Calculated properties

- O9Sb2Sr3Zn (space group No. 164): DFT-r2SCAN formation energy from the elements -2.32 eV atom⁻¹